a free-standing (110) film of 4 cation layers cut from tetragonal (P42/nmc) ZrO2, indexed on a 3.6 × 3.6 × 5.2 Å cell, with 2 × (O replaced by 2 F) on each face per 26 Å² cell by one-shot HSE06 on r2SCAN+rVV10 orbitals and geometries (remark: not checked against measurements; the film left that phase as it relaxed, and what it became depends on the search; the k-mesh can miss a band edge) → two-surface average ionization energy (IE) 8.57 eV, electron affinity averaged over both surfaces 2.94 eV, calculated E_g (counting any surface states) 5.6 eV
a parallel bilayer of SnSe2 on HfSe2 in AbC AbC stacking, sites lettered from the bottom, anions in capitals, strained to a common lattice by DFT-LDA (remark: not checked against measurements) → vacuum-aligned VBM (upper-side vacuum) -5.776 eV, conduction band edge E_c relative to the vacuum level on the upper side -5.479 eV